When Mg2SiGeAs4 (No. 82) is calculated with r2SCAN meta-GGA, the mean electron mass is 0.52 m_e.
We ran r2SCAN meta-GGA on TaGe2 (No. 70) and found that its density of states within about 0.2 eV of the Fermi level is 0.302 states/eV per atom.
We ran rVV10 on TaPt2SSe5 (No. 156) and found that its density of states within about 0.2 eV of the Fermi level is 0.303 states/eV per atom.
When Sr3Ti2ZrO9 (No. 164) is calculated with HSE06 hybrid DFT, the computed smallest direct gap is 3.990 eV, the hole mass (harmonic mean over directions) is 1.150 m_e, the shear modulus (Hill average) is 111.4 GPa, the Young's modulus (Hill average) is 277.5 GPa, the elastic constant C11 is 329.7 GPa and the elastic constant C12 is 108.7 GPa.
When MnCo (No. 221) is calculated with DFT (PBEsol), the net moment is 1.99 μB/atom.
When RbAgBr2 (No. 129) is calculated with MACE-MPA-0+D3(BJ) (machine-learned potential) (remark: doubtful: the cell is unstable against strain in DFT), the elastic constant C11 is 9.77 GPa, the elastic constant C12 is 29.18 GPa, the elastic constant C13 is 9.61 GPa, the elastic constant C33 is 34.70 GPa and the elastic constant C44 is 2.37 GPa.
We ran PET-OMat-S+D3(BJ) (machine-learned potential) on ZrSn2S5Se (No. 156) (-0.8% isotropic strain within the (0001) plane) (remark: without LO-TO splitting) and found that its top optical phonon is 356 cm-1.
When Sc2YAl2N5 (R3m) is calculated with PET-OMat-S+D3(BJ) (machine-learned potential) (remark: without LO-TO splitting), the top optical phonon is 704 cm-1.
When B2 VRu is calculated with RPA@PBEsol (remark: doubtful: it includes the strain energy of another functional's geometry), the energy of formation is -0.27 eV/atom.
When AgInTe2O8 (No. 12) (+3% isotropic strain within the (001) plane) is calculated with PET-MAD-S 1.6 (machine-learned potential) (remark: doubtful: it relaxed to a cell whose proportions differ from the given one's by over 8%), the energy relative to the unstrained cell is 7.404 meV/atom and the mean in-plane stress, positive in tension is 2.518 GPa.
We ran HSE06 hybrid DFT on LaSc2Al3N6 (No. 156) and found that its computed band gap is 0.00 eV.
When Co2MnIn (No. 225) is calculated with HSE06 hybrid DFT, the computed band gap is 0.00 eV.
When NiIn2 (No. 225) is calculated with SevenNet-0 (machine-learned potential), the bulk modulus is 74 GPa.
We ran r2SCAN meta-GGA on Ga4AlP2As3 (No. 160) (-3% isotropic strain within the (0001) plane) and found that its lowest optical phonon at the zone centre (negative if imaginary) is 47.55 cm⁻¹.
When CdTe (-2% isotropic strain within the (111) plane) is calculated with r2SCAN meta-GGA, the energy relative to the unstrained cell is 7.017 meV/atom and the mean in-plane stress, positive in tension is -1.492 GPa.
We ran SOGGA on ZrCuGe (No. 194) and found that its volume is 15.8 Å³/atom.
We ran PBEsol+DMFT on Cr2Ni5Pt (No. 139) and found that its largest lasting moment of a d shell in the paramagnet is 3.029 μB and its largest instantaneous moment of a d shell is 3.424 μB.
We ran DFT (PBEsol) on K2PbO3 (No. 36) and found that its lowest optical phonon at the zone centre (negative if imaginary) is 71.99 cm⁻¹, its mean lattice thermal conductivity at 300 K is 1.623 W/(m K) and its mean lattice thermal conductivity at 300 K with a single isotope of each element is 1.626 W/(m K).
We ran mBEEF on LaCuO (No. 129) and found that its energy of formation is -1.99 eV/atom.
When Hf3IrAl3Si2 (P-62m) is calculated with MACE-MPA-0 (machine-learned potential), the elastic constant C44 is 110.0 GPa, the Poisson's ratio (Hill average) is 0.283, the longitudinal speed of sound in a polycrystal is 5.196 km/s, the transverse speed of sound in a polycrystal is 2.858 km/s and the elastic Debye temperature is 370.5 K.
We ran r2SCAN meta-GGA on In3Ga2P3Bi2 (No. 160) (lattice parameters set to In3Ga2P3Sb2 values) and found that its density of states within about 0.2 eV of the Fermi level is 0.089 states/eV per atom.
When TiTaNbIr (F-43m) (-1.5% biaxial strain in the (001) plane, other dimensions held) is calculated with MS1, the computed band gap is 0.00 eV.
When RbAg2YCl6 (No. 148) (lattice parameters set to KAg2YCl6 values) is calculated with r2SCANh+SOC, the computed smallest direct gap is 4.607 eV.
When SrSnF6 (No. 225) is calculated with HSE06+BSE, the binding energy of the lowest direct exciton is 3.316 eV, the energy of the lowest bright exciton is 5.467 eV and the refractive index at 589 nm with excitons is 1.421.
When La3AuCu2 (No. 123) (lattice parameters set to La3AuZn2 values) is calculated with DFT-LDA (remark: doubtful), the density of states within about 0.2 eV of the Fermi level is 0.955 states/eV per atom.
We ran r2SCAN meta-GGA on VIr3 (No. 59) and found that its density of states within about 0.2 eV of the Fermi level is 0.556 states/eV per atom and its energy relative to the P63/mmc structure is 57.32 meV/atom.
When Zr2AlN (No. 166) is calculated with RPA@r2SCAN, the energy of formation is -1.11 eV/atom.
When ZrIr2Ga (I4/mmm) is calculated with MACE-MPA-0 (machine-learned potential), the energy of formation is -0.73 eV/atom.
When Cd2HgZnS4 (No. 160) (uniaxial strain ∥ [1-100]: +2%) is calculated with GW (G0W0 from r2SCAN), the computed band gap is 1.43 eV.
We ran DFT (PBEsol) on Ti3GaC (No. 63) and found that its bulk modulus is 158 GPa.
When BaSrBi10 (C2/m) (+4.5% shear strain between [010] and [100]) is calculated with PET-OMat-S (machine-learned potential) (remark: doubtful: it relaxed to a cell whose proportions differ from the given one's by over 8%), the energy relative to the unstrained cell is 2.408 meV/atom and the shear stress is 0.559 GPa.
When Hf2Au3Zn (P4mm) is calculated with HSE06 hybrid DFT (remark: doubtful: it includes the strain energy of another functional's geometry), the energy of formation is -0.36 eV/atom.